* hexagonal CsYS2 (space group P63/mmc, #194), temperature: 300: DFT-r2SCAN Λ at κ_cum/κL = 0.5 (r2SCAN phonon BTE, 300 K) 19.8 nm
* trigonal CuScS2 (space group P3m1, #156), temperature: 300: DFT-r2SCAN Λ at κ_cum/κL = 0.5 (r2SCAN phonon BTE, 300 K) 64.1 nm